{"compound": "adsorbate-free Cu(100) surface", "system": "ordered monolayer of the thiol C11H22S (R-SH → RS* + ½ H2, R = undec-10-enyl), packing density 5.26 molecules/nm², 2 per supercell", "method": "rev-vdW-DF2", "remark": "not checked against measurements", "bare-surface work function Φ0 [eV]": 4.82}
{"compound": "amorphous In-Ga oxide (In:Ga = 3:1)", "system": "O atom (bonded to 3 In; to 4 In without the defect; 1.56 Å from the defect) at interstitial H (charge -1; as a hydroxyl; nearest metals In at 2.5 Å, In at 2.5 Å, In at 2.6 Å, In at 2.8 Å and In at 3.2 Å)", "method": "LAK on r²SCAN geometries", "remark": "such values missed their lab check; a learned potential made the glass; metals trap two of the electrons, and in HSE06 such forms are almost never as stable as charge +1; includes a lasting rearrangement of the glass; the sign means little, as η is near 1", "¹⁷O NMR quadrupolar coupling parameter C_Q [MHz]": -1.95}
{"compound": "an extra Ir atom in hydrogenated amorphous silicon carbonitride (SiCN:H) with 21% H", "system": "charge +1, mean over cells", "method": "PBEsol on r²SCAN geometries", "remark": "not checked against measurements; the glass is a bond-switching model; a saddle is unconfirmed; the guest binds to a flaw of the glass in some cells; a lower path may be missing", "Em for migration 10 Å away from the lowest-energy site [eV]": 5.56}
{"compound": "gas-phase dissociative electron attachment e⁻ + Mg(OiPr)2 → Mg(OiPr) + OiPr⁻", "method": "r²SCAN-D4//ωB97X-D3(BJ)", "remark": "not checked against measurements", "thermochemical threshold at 0 K [eV]": 2.15}
{"compound": "cadmium telluride", "space_group": "F4̄3m", "system": "tensile axis ∥ [211], all other σij = 0", "method": "r2SCAN", "interatomic distance of the most elongated Cd-Te neighbor pair at 22.5% strain in tension [angstrom]": 3.374}
{"compound": "unpassivated TiN(100) surface", "system": "reaction AlMe2Cl → AlMeCl* + Me* (dissociative adsorption), 1.16 nm² supercell", "method": "r²SCAN+rVV10", "remark": "this method missed its lab check on barriers; its electronic state is in doubt", "activation barrier relative to the adsorbed state [eV]": 1.90, "ΔETS with reactants at infinite separation as reference [eV]": -0.51, "backward reaction barrier [eV]": 0.05}
{"compound": "Ge(111) with each topmost Ge atom capped by a single H", "system": "loss peak (mostly the Ge-H stretch of GeH bonded to three Ge) in the infrared difference spectrum (after less before, reacting groups only, field normal to the surface, 20 cm-1 line width) of the step Ge-H* + MoO2Cl2 → Ge-MoO2Cl* + HCl, 1.2 nm² surface cell", "method": "r²SCAN+rVV10", "remark": "not checked against measurements; the product may have lower forms", "integrated IR intensity of a single line as high as the loss peak, per cell [km/mol]": 130}
{"compound": "cubic gallium phosphide", "system": "Mn substitutional on Ga (MnGa), charge 0, spin 2, about C3v symmetry, nucleus: Ga with 4 P at 2.36 to 2.37 Å, 3.82 Å from the atom with the most spin, mean of 3 alike", "method": "PBEsol on HSE06 geometries", "integrated spin magnetization in the atom's Voronoi volume [electrons]": 0.007}